tetragonal rutile VO₂, (100) facet, 4.6 Å slab by PBEsol (remark: doubtful) → surface formation energy 0.90 J m⁻²
CdAlCrS₄ [Imma, orthorhombic] by LDA (remark: doubtful: it includes the strain energy of another functional's geometry) → energy of mixing ΔE_mix (reference states: CdCr₂S₄ and CdAl₂S₄, both in space group Fd-3m) -1.886 meV per atom